Simulation summary

compound  space group  system  functional  remark  volume [Å³ per atom]
Ti$_{2}$Si$_{2}$O$_{7}$  C2/m, #12  +2.25% [010] uniaxial strain  r²SCAN  doubtful: it relaxed to a cell whose proportions differ from the given one's by over 8%  11